When Cu4Ge2Te5Se (P1, triclinic) is calculated with PBEsol, the reflectance R at λ = 589 nm is 38.57 %, the index of refraction at 589 nm is 3.385, the optical extinction coefficient at a wavelength of 589 nm is 1.677, the index of refraction at 193 nm is 1.605 and the optical extinction coefficient at a wavelength of 193 nm is 2.348.
We ran rev-vdW-DF2 on the point defect Li_Ge in GeS2 (P4_2/nmc, tetragonal) (substituted fraction x = 1/8) and found that its reflectance R at λ = 589 nm is 23.41 %, its index of refraction at 589 nm is 2.815 and its index of refraction at 193 nm is 1.987.
When LuCuO3 (R-3c, rhombohedral) is calculated with PBEsol, the reflectance R at λ = 589 nm is 35.22 %, the index of refraction at 589 nm is 2.076, the optical extinction coefficient at a wavelength of 589 nm is 1.832, the index of refraction at 193 nm is 2.551 and the optical extinction coefficient at a wavelength of 193 nm is 0.636.
We ran PBEsol on Ag2Co2TeO6 (C2/m) and found that its reflectance R at λ = 589 nm is 15.46 %, its index of refraction at 589 nm is 2.205, its optical extinction coefficient at a wavelength of 589 nm is 0.402, its index of refraction at 193 nm is 1.536 and its optical extinction coefficient at a wavelength of 193 nm is 1.297.
We ran PBEsol on Sc4SnGeO4 (Cmmm, orthorhombic) and found that its reflectance R at λ = 589 nm is 23.60 %, its index of refraction at 589 nm is 2.070, its optical extinction coefficient at a wavelength of 589 nm is 1.189, its index of refraction at 193 nm is 1.387 and its optical extinction coefficient at a wavelength of 193 nm is 1.195.
When Hf2As (P4/nmm, tetragonal) is calculated with r²SCAN (remark: doubtful), the reflectance R at λ = 589 nm is 49.58 % and the optical extinction coefficient at a wavelength of 589 nm is 2.788.
We ran r²SCAN on Na4Cd4P2BiSb (Pm, monoclinic) and found that its reflectance R at λ = 589 nm is 36.81 %, its index of refraction at 589 nm is 3.536, its optical extinction coefficient at a wavelength of 589 nm is 1.345, its index of refraction at 193 nm is 0.857 and its optical extinction coefficient at a wavelength of 193 nm is 2.066.
When Mn2Ir2Ni5 (C2/m) is calculated with r²SCAN, the reflectance R at λ = 589 nm is 65.51 %, the index of refraction at 589 nm is 3.285, the optical extinction coefficient at a wavelength of 589 nm is 4.443, the index of refraction at 193 nm is 1.189 and the optical extinction coefficient at a wavelength of 193 nm is 2.059.
We ran PBEsol on Hf2MoO6 (C2/m) and found that its reflectance R at λ = 589 nm is 20.87 %, its index of refraction at 589 nm is 2.660, its optical extinction coefficient at a wavelength of 589 nm is 0.223, its index of refraction at 193 nm is 2.463 and its optical extinction coefficient at a wavelength of 193 nm is 1.005.
When perovskite BaSnO3 is calculated with HSE06, the reflectance R at λ = 589 nm is 11.49 %, the index of refraction at 589 nm is 2.026, the optical extinction coefficient at a wavelength of 589 nm is 0.000, the index of refraction at 193 nm is 2.296 and the optical extinction coefficient at a wavelength of 193 nm is 0.181. When BaSnO3 (Pm-3m) is measured, the refractive index is 2.07.
When WHfSiGe3 (C2) is calculated with LDA, the reflectance R at λ = 589 nm is 53.70 %, the index of refraction at 589 nm is 4.364, the optical extinction coefficient at a wavelength of 589 nm is 2.989, the index of refraction at 193 nm is 1.600 and the optical extinction coefficient at a wavelength of 193 nm is 3.395.
When HfAu4Zn3 (Cmmm, orthorhombic) is calculated with r²SCAN, the reflectance R at λ = 589 nm is 69.82 %, the index of refraction at 589 nm is 2.037, the optical extinction coefficient at a wavelength of 589 nm is 4.216, the index of refraction at 193 nm is 1.217 and the optical extinction coefficient at a wavelength of 193 nm is 1.781.